* 4H-SiC, C–B complex (C$_\text{Si}$–B$_\text{Si}$), 4H polytype, charge +1, on the Si site with 4 C at 1.88 to 1.89 Å, atom: B with 3 C at 1.63 Å, part of the defect: PBEsol ΔSCF on r2SCAN geometries (remark: such values missed their lab check, which had only other elements) B 1s core-level shift with respect to B_Si in the -1 charge state 1.01 eV
* zinc blende GaN with Be on 16.7% of the cation sites and Si on 16.7% of the cation sites, stress-free, one quasi-random Ga32Be8Si8N48 cell: r2SCAN+rVV10 Bader charge of Ga (average) 1.65 e, Bader charge of Si (average) 3.15 e, Bader charge of Be (average) 1.73 e, Bader charge of N (average) -1.91 e
* near-interface In dangling bond back-bonded to two As and two O atoms at Al$_{2}$O$_{3}$ on In-terminated InAs(001), 1.0 Å into the InAs from interface 1, the upper cation-terminated (001) face of InAs against Al2O3, total charge 0, reaction: In• + NH3 → In-NH2 + H: RPBE + transition-state theory with a kT/h prefactor (remark: one path at one site in one model; an end point may not be fully relaxed; may include a change elsewhere in the stack; the released atom ends up bonded, not free; not checked against measurements) log10 k$_{r}$ (s⁻¹, ZPE-corrected, T = 125 °C) 3.0, log10 k$_{r}$ (s⁻¹, ZPE-corrected, T = 400 °C) 7.3
* a-GaZnO (Ga:Zn = 2:1), O atom (neighbours Ga at 1.83 Å (which has 4 O), Zn at 1.89 Å (3 O), Zn at 2.06 Å (4 O); 3.32 Å from the defect) at an O vacancy (charge 0; the missing O was bonded to 2 Ga and 1 Zn; nearest metals Ga at 1.2 Å, Ga at 1.5 Å, Zn at 2.7 Å, Ga at 3.5 Å and Zn at 3.6 Å), 1 eV broadening, energy scale calibrated to ZnO's measured peak: LAK with a full core hole on r2SCAN geometries (remark: such values missed their lab check; a learned potential made the glass; includes a lasting rearrangement of the glass) oxygen K-edge photoabsorption onset (defined by σ reaching 0.25 Mb) 532.00 eV, absorption-weighted mean photon energy ⟨E⟩ at the O K edge from 528 to 548 eV 538.47 eV, O K-edge XANES peak energy (peak 1 of 3) 533.4 eV, absorption peak position E$_{peak}$ at the O K edge (peak 2 of 3) 537.9 eV, O K-edge XAS peak energy E$_{peak}$ (3rd of 3) 542.8 eV
* C at the coincidence interface of Ir(111) with N-terminated WC-type TaN(0001), one solute atom per 1.02 nm², matched at 16:13 surface cells, rotated by 13.9°, TaN strained by 2.7% and 2.7%: r2SCAN meta-GGA (remark: this method missed its lab check; an idealized interface, with no sites tried inside the TaN; the fracture surfaces are metastable) effect of solute on work of separation, per solute atom, Rice-Wang (positive = cohesion-enhancing, negative = embrittling), TaN-side fracture surface carrying the solute 0.73 eV, solute-induced change in the work of separation per unit area, with the solute left on the TaN fracture surface 0.11 J/m2
* ScAl in Pm-3m, Os migration by the vacancy mechanism, starting from Os on Sc's site and a vacancy of Sc, whose lowest pair has Os moved to Al's site: RPBE on r2SCAN geometries (remark: the same calculation in r2SCAN missed its lab check) E$_{a}$ for diffusion at constant c$_{v}$ 1.04 eV
* gas-phase reaction Hf(MeCp)2(CH3)2 + SiH(NH2)3 → HfH(MeCp)(CH3)2 + Si(NH2)3(cyclo[C(CH3)CHCHCHCH]), second reactant: a molecular model of a hydride on nitride; surface modeled: silicon nitride: ωB97X-D3(BJ) (remark: another of the model's groups binds in the highest saddle, which may lie too low) ΔS‡ (298 K, 1 bar, singlet path, vs. separated reactants) -214.2 J/(mol K), zero-point energy of the singlet transition state relative to the separated reactants 9.1 kJ mol⁻¹
* bare AlN(10-10), O atom (in C12H10Co2O6; bonded to C, and to Al of the surface; O-C 1.28 Å, O-surface Al 1.88 Å; one of 3 alike) of reacted dicobalt hexacarbonyl tert-butylacetylene (rearranged), coverage 0.59 per nm²: r2SCAN+rVV10 (remark: other products may be lower) height relative to the topmost heavy atom of the surface before adsorption 1.4 Å
* vapor-phase conversion of ScBr$_{3}$ and CH$_{3}$ into ScBr$_{2}$ and CH$_{3}$Br by an abstraction mechanism: ωB97M-V//ωB97X-D3(BJ) (remark: this method missed its lab check on activation energies; the saddle lies below the separated products) activation enthalpy at 298 K relative to the separated reactants on the doublet surface 73.1 kJ mol⁻¹
* NH3 adsorbed on Rh(111) precovered with 9.9 CO per nm², 1.01 nm² cell: optB88-vdW//rev-vdW-DF2 (remark: the same calculation in rev-vdW-DF2 missed its lab check on clean surfaces) surface binding energy of the adsorbate, E$_{b}$ (negative if bound) -1.53 eV, E$_{ads}$ − E$_{ads}$(clean surface), positive if weaker -0.40 eV
* NiAl in Pm-3m, vacancy-mediated Sb diffusion, on Al's site, paired with a vacancy of Al: r2SCAN meta-GGA (remark: not checked against measurements; an upper bound; activation energies built on it missed their lab check) E$_{m}$ (3D) 2.39 eV, energy of the highest solute–vacancy exchange transition state above the lowest-energy solute–vacancy pair 1.80 eV
* P-4m2 Si$_{3}$Ge with 3.8×10²⁰ As atoms/cm³ occupying 1.04% of the Si positions, ordered alloy, periodic array of neutral dopants, site beside 2 Si and 2 Ge, at the undoped r2SCAN lattice, site symmetry mm2, no spin-orbit coupling: TASK on r2SCAN geometries (remark: not checked against measurements; another form is close in energy, and other methods may prefer it) band velocity at E$_{F}$ normalised to the undoped value after correction for band folding by the dopant array 0.98, unfolded spectral weight at the Fermi level 95 %, As character of the band at the Fermi surface 2.7 %, wavefunction weight of the undoped band on the replaced atom at k$_{F}$ 0.7 %
* sapphire (Al$_{2}$O$_{3}$), Mg–Mg complex (Mg$_\text{Al}$–Mg$_\text{Al}$), charge +1, spin 3/2, about C1 symmetry, nucleus: Mg with 6 O at 1.90 to 2.28 Å, part of the defect, 2.01 Å from the atom with the most spin: PBEsol on HSE06 geometries (remark: the ground state is unsure; the isotropic part lacks core polarization) ²⁵Mg isotropic hyperfine coupling constant 1.10 MHz, b(²⁵Mg) = (A∥ − a)/2 0.10 MHz
* orthorhombic Hf0.5Zr0.5O2(100) on amorphous SiO2, O atom (bonded to 1 H at 0.96 Å, 2 Hf at 2.21 to 2.37 Å and 1 Zr at 2.29 Å; bonded to the added H; 4.5 Å into the orthorhombic Hf0.5Zr0.5O2 from the interface) at interstitial H (charge +1; 3.9 Å into the orthorhombic Hf0.5Zr0.5O2 from the interface) in a stack: r2SCAN ΔSCF on HSE06 geometries (remark: atoms' shifts narrowly missed their lab check; one small model of the interface; the alloy is an ordered stand-in) O 1s core-level shift vs. the average line in pristine orthorhombic Hf$_{0.5}$Zr$_{0.5}$O$_{2}$ 2.35 eV
* Si(100)-(2×1), with one H on each dimer atom, etch step (*Si)2(*SiH)SnH + H2O2(g) → (*Si)(*SiH)SnH(OH) + *Si(OH) (H2O2 breaking the Sn-Si back bond; Sn in place of the reacting Si atom), 1.18 nm² cell: HSE06-D3(BJ)//r2SCAN+rVV10 (remark: r2SCAN+rVV10 missed its lab check on barriers; a lower path may exist; its electronic state is in doubt; the saddle may be that of another motion) barrier height ΔE‡ above the adsorbed pre-reaction complex 1.44 eV, E$_{TS}$ (relative to separated reactants) 1.16 eV, E$_{a}$,rev 4.73 eV, overall barrier height (largest energy of any state relative to any preceding state) 1.44 eV
* nitrogen-doped polar orthorhombic Hf$_{0.5}$Zr$_{0.5}$O$_{2}$ (space group Pca2_1), N on 3.12% of anion sites, compensating V_O on 1.56% of O sites, (111) film at 0% biaxial strain, one quasi-random Hf16Zr16O61N2 cell: r2SCAN+rVV10 Hf effective coordination number 6.7, mean bond length of hafnium atoms 2.135 Å, Zr effective coordination number 6.6, mean bond length of zirconium atoms 2.144 Å, O effective coordination number 3.4, mean bond length of oxygen atoms 2.139 Å
* In-Ga-Zn oxide (amorphous, 1:3:6 metal atomic ratio), Zn atom (bonded to 4 O at 1.94 to 1.95 Å), defect-free, quenched sample 6: HSE06 on r2SCAN geometries (remark: such values missed their lab check; a learned potential made the glass) ⁶⁷Zn quadrupole coupling constant (C_Q) 14.8 MHz
* gaseous Mo(CO)5(py), name: pentacarbonyl(pyridine)molybdenum: ωB97X-D3(BJ) shortest Mo–C bond length (central atom to ligand) 1.979 Å, maximum centre-to-ligand Mo–C distance 2.049 Å, d(Mo–N) 2.301 Å, smallest angle between two Mo–C bonds at the same Mo atom 89 deg, maximum bond angle θ(C-Mo-C) 178 deg, smallest C–Mo–N bond angle 91 deg
* monoclinic HfO2 in P21/c, N on O's site next to Ta on Hf's site, on the O site with 3 Hf neighbours at a mean 2.08 Å, net spin 1 μB at charge +3 and 0 μB at charge +2, in a metastable form at charge +2: HISS + one-dimensional multiphonon theory with HSE06 coupling (remark: one charge is never the lowest (negative U); the pair isn't bound at some charges; the host also self-traps holes; the repulsion is overstated; such values missed their lab check badly, and real capture can be far faster) hole-capture cross section of the +2 charge state at 300 K, direct multiphonon process 1.1e-21 cm²
* gas-phase dissociative electron attachment e⁻ + Ti(SiH3)(NMe2)3 → Ti(NMe2)3⁻ + SiH3: PBE0-D3(BJ)//ωB97X-D3(BJ) (remark: not checked against measurements; a ground state's spin is unsure) thermodynamic energy threshold E$_{thr}$ at 0 K 2.34 eV
* zinc-blende-type GaN alloyed with Sr and Hf at cation fractions of 12.5% and 12.5%, respectively, stress-free, one quasi-random Ga36Sr6Hf6N48 cell: r2SCAN+rVV10 (remark: not checked against measurements) a lattice parameter 4.670 Å
* gaseous V(SiMe3)Cl3, name: trichloro(trimethylsilyl)vanadium: B2GP-PLYP-D3(BJ)//ωB97X-D3(BJ) (remark: not checked against measurements; spin-contaminated) vertical ionization energy 7.85 eV, adiabatic ionization potential with rearrangement of the cation 6.46 eV, electron affinity at the fixed neutral geometry 2.65 eV, AEA 3.27 eV, first VDE of the corresponding monoanion 3.82 eV
* β-phase Si$_{3}$N$_{4}$ (0001) surface with areal densities of 6.0 NH$_{2}$/nm² and 6.0 NH/nm², band of the rock of CH2 bonded to C and N (mixed with the rock of CH3 bonded to C; one mode per cell) at the reacting site after the step N-H* + Hf(NEtMe)4 → N-Hf(NEtMe)3* + HNEtMe, 1.5 nm² cell: rev-vdW-DF2 (remark: not checked against measurements; the product may have lower forms) absolute IR intensity A per cell (E-field perpendicular to the surface) 0.0 km/mol
* a-InGaO (In:Ga = 2:1), In atom (bonded to 6 O; 3.25 Å from the defect) at an O vacancy holding one H (charge -1; as H on metal; the missing O was bonded to 2 In and 1 Ga; nearest metals Ga at 1.8 Å, In at 2.0 Å, In at 2.4 Å, In at 3.4 Å and In at 3.5 Å): r2SCAN meta-GGA (remark: not checked against measurements; a learned potential made the glass; it may ionize in a larger cell; metals trap two of the electrons, and in HSE06 such forms are almost never as stable as charge +1; includes a lasting rearrangement of the glass; without the cell's charged background, about 0.2 eV higher per unit of positive charge; with the core hole its sign may differ) initial-state In 1s core-level binding energy shift relative to the In average in the defect-free film -0.23 eV, initial-state contribution to the In 1s binding energy shift, referenced to the same atom with no defect present 0.05 eV
* alpha-GaN, Fe interstitial defect (Fe$_\text{i}$), charge +1, 3 unpaired electrons, no free-carrier scattering, 1e20 defects/cm³, averaged over directions: r2SCAN + T-matrix and Boltzmann transport (remark: this method missed its lab check on dopants that give free carriers; the defect's scattering is probably a little low; leaves out scattering by the defect's spin or reorientation) κ$_{L}$ (300 K, boundary MFP 20 nm) 14.6 W m⁻¹ K⁻¹, κ$_{L}$ (300 K, boundary MFP 100 nm) 29.7 W m⁻¹ K⁻¹, κ$_{L}$ (300 K, boundary MFP 1000 nm) 55.8 W m⁻¹ K⁻¹
* Ga$_{2}$O$_{3}$ in the amorphous phase, O atom (of a hydroxyl; neighbours Ga at 1.88 Å (which has 4 O), Ga at 1.96 Å (5 O); H at 0.982 Å; 0.98 Å from the defect) at interstitial H (charge +1; as a hydroxyl; nearest metals Ga at 2.5 Å, Ga at 2.5 Å, Ga at 2.7 Å, Ga at 2.9 Å and Ga at 3.1 Å), 1 eV broadening, energy scale calibrated to ZnO's measured peak: r2SCAN with half a core hole (remark: not checked against measurements; a learned potential made the glass) O K-edge absorption cross section at the 1st of 4 peaks 0.95 Mb, peak absorption cross section at the oxygen K edge (2nd peak out of 4) 1.26 Mb, photoabsorption cross-section σ at the 3rd of 4 O K-edge peaks 0.70 Mb, peak absorption cross section σ$_{peak}$ at the oxygen K edge (4th peak out of 4) 0.70 Mb
* low-density amorphous InGaZnO$_{4}$ (4.75 g/cm³), H atom (neighbours Zn at 1.75 Å (which has 3 O), In at 1.98 Å (4 O), In at 2.02 Å (4 O); nearest O at 2.55 and 2.61 Å) at an O vacancy holding one H (charge 0; as H on metal; the missing O was bonded to 3 In; nearest metals In at 1.8 Å, In at 2.0 Å, In at 2.2 Å, Zn at 3.1 Å and Zn at 3.3 Å): r2SCAN meta-GGA (remark: a learned potential made the glass; it may ionize in a larger cell; this form is never the stable one in HSE06) s-orbital spin population in the atom's PAW sphere 0.040 electrons
* a-InZnO (In:Zn = 5:1), In atom (bonded to 6 O at 2.10 to 2.22 Å), defect-free, quenched sample 3: HSE06 on r2SCAN geometries (remark: such values missed their lab check, which had only other elements; a learned potential made the glass) ¹¹⁵In nuclear quadrupole coupling constant (C_Q) -156 MHz
* N in place of O at the 180° domain wall on (21-30) in wurtzite ZnO, an IDB* with a kink every 2½ cells, whose step moves those kinks, charge -1, one defect per 89 Å² of wall: LDA on r2SCAN+rVV10 geometries (remark: not checked against measurements; uncorrected for its images' field, which can attract the wall) domain-wall step barrier through the defect, easier direction 0.451 eV, domain-wall step barrier through the defect, harder direction 0.453 eV, overall activation energy for the domain wall to cross the defect, easier direction 0.663 eV, overall DW propagation barrier across the defect site (harder direction) 0.683 eV
* Mg solute at the fcc Ir Σ5 (001) twist boundary, substituting for Ir, 2.71 solute atoms per nm²: LAK + Landauer transport (remark: the same calculation in r2SCAN missed its lab check on pure metals' clean boundaries; may not be converged) excess specific resistance relative to the clean boundary 0.251 fΩ m², specific resistance 0.875 fΩ m², mean probability of electron backscattering at the interface 63.5 %, G/A (Landauer) 0.7264 ×10¹⁵ S/m²
* dissociation of adsorbed SiH$_{4}$ into SiH$_{3}$* and H* on the Ni/Si-terminated (111) surface of NiSi at an EtCp precoverage of 1.9 nm⁻², 1.54 nm² cell: harmonic transition-state theory on r2SCAN+rVV10//rev-vdW-DF2 (remark: the same calculation in rev-vdW-DF2 missed its lab check on clean surfaces' barriers; the saddle has no imaginary mode on a rigid slab) log10 of the reverse rate coefficient in s⁻¹ per surface site at 300 °C, for unit coverages of the reacting species -0.1, log10 of the reactive uptake coefficient at 300 °C, excluding site blocking by the layer -1.0
* reaction Hf(MeCp)2(CH3)* → Hf(MeCp)2* + CH3* on Hf/N-terminated HfN(100): harmonic transition-state theory on r2SCAN+rVV10//rev-vdW-DF2 (remark: the same calculation in rev-vdW-DF2 missed its lab check on barriers) lg(k$_{fwd}$/s⁻¹) at 200 °C 7.9, lg(k$_{fwd}$/s⁻¹) at 300 °C 8.9, lg(k$_{fwd}$/s⁻¹) at 400 °C 9.5, log10 of the reverse rate coefficient in s⁻¹ per surface site at 300 °C, for unit coverages of the reacting species 5.4